Computed values

| Formula | Symmetry | Case | Method | Remark | Result |
|---|---|---|---|---|---|
| NH<sub>2</sub>/NH-terminated amorphous Si<sub>3</sub>N<sub>4</sub> (4.3 NH<sub>2</sub>/nm², 4.3 NH/nm²) | - | reaction [C5H9O2]* + MoCl5 → Cl* + [C5H9O2]MoCl4 at a full inhibitor layer of pivalic acid (bound by tBuCOOH + NH2* → C5H9O2* + NH3; 3.4 per nm²), less one molecule per cell,, supercell area 1.16 nm², p<sub>gas</sub> = 10 Pa | transition-state theory on optB88-vdW//r²SCAN+rVV10 | not checked against measurements; its edge-sharing tetrahedra may be unusually reactive; one patch of a glass that a learned potential made; the slab has a lower form; with estimated vibrations | log10 of the net rate per site in s⁻¹ at 250 °C, ignoring competing reactions -17.4; log10 of the net rate per site in s⁻¹ at 400 °C, ignoring competing reactions -14.0; log10 of the net rate per site in s⁻¹ at 550 °C, ignoring competing reactions -11.8 |
| clean Si(001)-2×1 with a single Sn atom at the nearest non-bonded equivalent surface site | - | reaction PH3(g) → PH2* + H* (dissociative adsorption) at the two atoms of one dimer (bare Si and bare Si), surface cell area 2.36 nm² | r²SCAN+rVV10 | this method missed its lab check on barriers | E<sub>TS</sub> − E(separated reactants) -0.53 eV; ΔE‡_rev 1.79 eV |
| gaseous Nb(NH2)3⁻ | - | quartet, anion of: triamidoniobium | ωB97X-D3(BJ) | a ground state's spin is unsure | Nb partial atomic charge (Hirshfeld) 0.20 e; sum of Hirshfeld atomic charges within each amido ligand -0.40 e; Hirshfeld atomic spin population of niobium 2.66; Hirshfeld spin population ρ<sub>s</sub> of each NH₂ ligand 0.11 |
| free pair of neutral tungsten atoms | - | lowest-energy electronic state found | scalar-relativistic r²SCAN | - | highest occupied molecular orbital (HOMO) energy at r = 1.6 Å -4.42 eV; highest occupied molecular orbital (HOMO) energy at r = 1.8 Å -4.39 eV; highest occupied molecular orbital (HOMO) energy at r = 2 Å -4.11 eV |
| bare RuAl (110) substrate | - | surface Ru atom (bonded to 6 Al and 4 Ru, and to Cl of the adsorbate; level with the adsorbate-free surface's top heavy atom; one of 4 alike) beside intact adsorbed TiCl4, at a coverage of 1.00/nm² | r²SCAN ΔSCF on r²SCAN+rVV10 geometries | its lab check passed, but had no case like this; partly dissociated, with a bond stretched by over 18%; at best metastable, as a reacted form is lower | Ru 3d5/2 binding energy shift relative to the substrate peak -0.07 eV; initial-state contribution to the Ru 3d5/2 core-level shift relative to the substrate peak 0.07 eV; final-state contribution to the Ru 3d5/2 core-level shift relative to the substrate peak -0.14 eV |
| the reaction Ir(EtCp)(chd)* + O* → Ir(cyclo[CH2CHCHCHCHCH])(EtCp)* + OH* on Ir(111) precovered with 7.4 O per nm² | - | 1.61 nm² cell, chd: 1,3-cyclohexadiene | r²SCAN+rVV10//rev-vdW-DF2 | the same calculation in rev-vdW-DF2 missed its lab check on clean surfaces' barriers; includes a transfer of charge that depends on the cell, and is probably overstated; an adsorbed state may be short-lived; the barrier may be too high, as the path starts above the reactants' lowest state | activation barrier with respect to the separately adsorbed reactants 1.06 eV |
| amorphous InGaZnO_x (In/Ga/Zn molar ratio 1/1/4) | - | O atom (of a hydroxyl; neighbours Zn at 2.01 Å (which has 4 O), Zn at 2.09 Å (5 O), In at 2.21 Å (6 O); H at 0.974 Å; 0.97 Å from the defect) at interstitial H (charge +1; as a hydroxyl; nearest metals Zn at 2.3 Å, Zn at 2.5 Å, Zn at 2.5 Å, In at 2.6 Å and Ga at 2.7 Å) | HSE06 on r²SCAN geometries | such values missed their lab check; a learned potential made the glass | C_Q(¹⁷O) -4.77 MHz; η (EFG) 0.44 |
| transition structure for gas-phase silyl-group transfer between GeCl<sub>4</sub> and SiH<sub>4</sub> to form GeCl<sub>3</sub>SiH<sub>3</sub> and HCl | - | singlet PES | ωB97X-D3(BJ) | - | bond-breaking Ge···Cl distance 2.55 Å; Ge-Cl Mayer bond order (breaking bond) 0.52; bond-breaking H···Si distance 1.75 Å; H-Si Mayer bond order (breaking bond) 0.35; Ge-Si distance (forming bond) 2.67 Å; Ge–Si Mayer bond order (forming bond) 0.48 |
| pristine gold (111) surface | - | recoil ejection of Au from the surface, outermost Au atom (9 Au–Au bonds to the surface) given a recoil energy of 4.587 eV along the outward normal, 0.87 nm² cell, 0 K, single trajectory | r²SCAN molecular dynamics | - | atomic-sphere-projected spin magnetic moment of the gold at 252.41 fs into the trajectory 0.32 μ_B; atomic-sphere-projected spin magnetic moment of the gold at 330.41 fs into the trajectory 0.38 μ_B |
| gaseous LiH | - | name: lithium hydride | PBE0-D3(BJ)//ωB97X-D3(BJ) | not checked against measurements | ionization energy without geometry relaxation 8.00 eV; adiabatic IE to a weakly bound cationic complex of fragments 7.62 eV; EA_v 0.41 eV |
| L12 scandium trialuminide | - | substitutional Co impurity at the Sc site | DFT-r2SCAN | not checked against measurements | dE_f/dε for uniaxial stress ∥ [100] (ε > 0 in tension, max. over orientations) 49 meV/% |
| ZnInGaO<sub>4</sub> (indium gallium zinc oxide) | R3m | substitutional La impurity at the Zn site, ordered cell, defect charge +1 | r²SCAN + T-matrix | not checked against measurements; the defect's scattering is probably a little low; a weak resonance can come from the cell's size; the real, disordered material conducts heat much less well | phonon frequency at the scattering resonance 1.5 THz |
| the aqueous reaction H2O + GeH2(OH)(GeH3) → H2 + GeH(OH)2(GeH3) | - | undissociated molecules at 1 mol/L in pure water, no explicit solvent | ωB97M-V/C-PCM//B3LYP-D4 | checked against only a few measurements | free-energy change ΔG from reactants to products at 25 °C -23.1 kJ mol⁻¹ |
| clean (0001) surface of ruthenium | - | reaction Hf(OtBu)4 → C16H35HfO4* + H* (by C-H scission; Hf(OtBu)4 = tetrakis(tert-butoxo)hafnium) at a full inhibitor layer of 3-hexyne (bound by hexyne → C6H9* + ½ H2; 3.2 per nm²), 1.57 nm² surface unit cell | r²SCAN+rVV10 | not checked against measurements; an unconfirmed saddle; the inhibitors move aside, over an unknown barrier | energy of the transition state with respect to the separated reactants 1.42 eV; activation energy E<sub>a</sub> referenced to the adsorbed state 2.44 eV; TS energy on the inhibited surface relative to that on the uninhibited surface, each at its best site 3.74 eV |
| gaseous Al(SiMe3)Cl2⁻ | - | doublet, anion of: dichloro(trimethylsilyl)aluminium | ωB97X-D3(BJ) | - | internuclear separation R(Al–Si) 2.454 Å; distance from the aluminum centre to a ligand chlorine atom 2.217 Å; chlorine–aluminum–chlorine angle 107 °; θ_Cl-Al-Si 106 ° |
| gaseous SO2Cl2 | - | name: sulfuryl chloride | ωB97M-V//ωB97X-D3(BJ) | not checked against measurements | ionization energy without geometry relaxation 12.34 eV; adiabatic ionization energy 11.83 eV; EA_v 0.83 eV; vertical electron detachment energy of the anion 4.43 eV |